Calculated properties

1. the gas-phase reaction Ta(SiCl3)Cl4 → TaCl4 + SiCl3: a collision-limit estimate on PBE0-D3(BJ) (remark: not checked against measurements) upper bound on log10(k∞/s⁻¹) at 200 °C -0.6, upper bound on log10(k∞/s⁻¹) at 300 °C 2.9
2. gas-phase reaction Mn(SiH3)(CO)5 → Mn(SiH3)(CO)4 + CO: a collision-limit estimate on CCSD(T)//PBE0-D3(BJ) (remark: not checked against measurements; a large T1 diagnostic) upper bound on log10(k∞/s⁻¹) at 200 °C -2.6, upper bound on log10(k∞/s⁻¹) at 300 °C 1.1, upper bound on log10(k∞/s⁻¹) at 400 °C 3.7